Computed values

[ωB97M-V//ωB97X-D3(BJ)] Ga(OAc)2 + OAc dissociation channel of the isolated Ga(OAc)3 molecule (remark: not checked against measurements): bond dissociation energy at 0 K = 4.66 eV
[r2SCAN with a full core hole] amorphous In-Ga-Zn-O (In:Ga:Zn = 2:1:1), O atom (neighbours Zn at 1.96 Å (which has 4 O), Zn at 1.99 Å (4 O), In at 2.15 Å (6 O), In at 2.16 Å (6 O)), defect-free, quenched sample 4, rearranged to a lower form, 1 eV broadening, energy scale calibrated to ZnO's measured peak (remark: such values missed their lab check; a learned potential made the glass): O K-edge absorption threshold (taken at a cross-section of 0.25 Mb) = 532.04 eV, O K-edge XAS intensity-weighted average energy (IWAE, 528–548 eV) = 538.46 eV, energy position of peak 1 of 4 in the O K-edge X-ray absorption near-edge structure = 533.8 eV, O K-edge absorption peak energy (2nd of 4 peaks) = 535.6 eV, energy of the 3rd of 4 absorption maxima at the oxygen K edge = 539.8 eV, location of the 4th of 4 maxima in the O K-edge absorption cross-section = 546.3 eV